Simulation summary

With OFR2, we obtain for LaNaO2 (R-3m) a cell volume per atom of 19.7 Å³ per atom.

With DFT-PBEsol, we obtain for Y4PAsBiSb (P2/m, no. 10) a cell volume per atom of 25.9 Å³ per atom.